Computed values

Compound, Space group, System, Method, Remark, Result
In₂Ge₂O₇, Fd3̄m, "(110) biaxial strain, ε = -1%", PBE, -, strain energy Es 2.083 meV/atom; average of the two in-plane principal stresses (tension taken as positive) -3.096 GPa
ScBN₂, C2/m, "under biaxial strain of +2.4% in the (001) plane, other dimensions fixed", SevenNet-l3i5 (machine-learned potential), -, strain energy Es 20.11 meV/atom; average of the two in-plane principal stresses (tension taken as positive) 13.09 GPa
sodium chromium nitride NaCrN₂, I4̄2d, "under biaxial strain of +1.6% in the (001) plane, other dimensions fixed", SevenNet-l3i5 (machine-learned potential), -, strain energy Es 2.852 meV/atom; average of the two in-plane principal stresses (tension taken as positive) 1.984 GPa
Pb₅SSe₂Te₂, R3m, "(0001) biaxial strain, ε = +2.4%", PBEsol, -, strain energy Es 7.121 meV/atom; average of the two in-plane principal stresses (tension taken as positive) 1.585 GPa
Pd3HgCd3Sn, Pm, +1% biaxial strain in the (100) plane, PBE, doubtful, strain energy Es 1.438 meV/atom
TaNbAsP, Cm, -0.75% [010] uniaxial strain, PET-OMAD-S (machine-learned potential), -, strain energy Es 0.510 meV/atom; uniaxial stress σ (positive in tension) -1.403 GPa
intermetallic CuPt₇, Fm3̄m, -1% [110] uniaxial strain, EAM (force field), -, strain energy Es 1.024 meV/atom; uniaxial stress σ (positive in tension) -2.287 GPa
hexagonal InN, -, "(101̄0) biaxial strain, ε = +3%", PBEsol, -, strain energy Es 18.16 meV/atom; average of the two in-plane principal stresses (tension taken as positive) 6.335 GPa
strontium iron tantalum oxide Sr₂FeTaO₆, P4/mmm, "[100], [001] shear strain component = +6.75%", MACE-MPA-0 (machine-learned potential), -, strain energy Es 13.71 meV/atom; shearing stress 5.046 GPa
molybdenum iron boride MoFeB, Fmmm, "under biaxial strain of +3% in the (001) plane, other dimensions fixed", SevenNet-0 (machine-learned potential), -, strain energy Es 22.58 meV/atom; average of the two in-plane principal stresses (tension taken as positive) 10.31 GPa
intermetallic TiCu, P6̄m2, "(0001) biaxial strain, ε = -0.8%", EAM (force field), doubtful: it relaxed to a cell whose proportions differ from the given one's by over 8%, strain energy Es 1.224 meV/atom; average of the two in-plane principal stresses (tension taken as positive) -1.655 GPa
stannite-type Cu₂HgGeS₄, -, "(001) biaxial strain, ε = -1%", r2SCAN, -, strain energy Es 1.176 meV/atom; average of the two in-plane principal stresses (tension taken as positive) -0.861 GPa
cubic perovskite LaAlO₃, -, "(001) biaxial strain, ε = +1.5%", PBEsol, -, strain energy Es 5.658 meV/atom; average of the two in-plane principal stresses (tension taken as positive) 5.556 GPa
Sn₂GeSiO₈, P2/m, "(001) biaxial strain, ε = +1.5%", PET-MAD-S 1.6 (machine-learned potential), -, strain energy Es 5.195 meV/atom; average of the two in-plane principal stresses (tension taken as positive) 5.353 GPa
perovskite BaZrS₃, -, "(010) biaxial strain, ε = -4.5%", PBE, -, strain energy Es 38.00 meV/atom; average of the two in-plane principal stresses (tension taken as positive) -4.580 GPa
Ge₃Si₁₁, Imm2, +3% [100] uniaxial strain, GFN1-xTB (tight binding), -, strain energy Es 6.853 meV/atom; uniaxial stress σ (positive in tension) 3.198 GPa